First-principles data

formula	symmetry	system	method	remark	result
Mo4Al3Pt	Fmm2	-	HSE06	-	density of electronic states g(E) within roughly 0.2 eV on either side of the Fermi level 0.375 states/eV per atom
BaNi3O4	Cmmm, #65	same cell size and shape as BaCu3O4	r2SCAN	doubtful: the run may have ended in a false, metastable or unconverged electronic or spin state	density of electronic states g(E) within roughly 0.2 eV on either side of the Fermi level 0.466 states/eV per atom; spin polarisation of the electronic states near the Fermi level -99.69 %